Simulation summary

formula  space group  system  theory  result  lab value
orthorhombic-II HfO2  -  [010] axis strained uniaxially by +2%  GW (G₀W₀@HSE06)  calculated Eg (direct) 5.449 eV; median energy of optical excitations 10.81 eV  unstrained HfO2 (phase not stated): smallest direct gap = 5.9 eV
Mn-Ga compound Mn3Ga  Pmm2, no. 25  -  HSE06  Poisson's ratio (Hill) 0.236; polycrystalline longitudinal sound velocity 4.255 km s⁻¹; aggregate shear-wave velocity VS 2.500 km s⁻¹; Debye temperature ΘD from the average sound velocity 323.0 K  -